Simulation summary

Task: estimate the result of a mean-field microkinetic model on rev-vdW-DF2 (worse than guessing on published processes) for thermal ALD of Cu on Cu(111) using Cu(hfac)(cod) followed by CH3CH(CH3)OH (doses: 10 Pa for 2 s then 100 Pa for 10 s, with 5 s purges, cod: 1,5-cyclooctadiene, hfac: hexafluoroacetylacetonate) (remark: this model missed its lab check; the precursor already loosens a ligand as it lands; the model has no sink for the precursor's carbon, so any that stays limits growth; no growth of Cu, with solid C favoured; that may be false, as this functional puts deposition too far uphill).
Answer: net Cu growth per cycle (300 °C) 0.00 atoms/nm² and net Cu growth per cycle (400 °C) 0.00 atoms/nm²